[r2SCAN+rVV10] monoclinic Np1 Pb1 Rb2 S4 in P2/m: nearest neighbours (Np–S) = 2.67 Å, nearest neighbours (Pb–S) = 2.95 Å, nearest neighbours (Rb–S) = 3.23 Å
[r2SCAN] cubic Ni20 P6 Sc3 in Fm-3m: reflectance (450 nm) = 52 %, reflectance (550 nm) = 50 %, reflectance (633 nm) = 51 %, reflectance (650 nm) = 51 %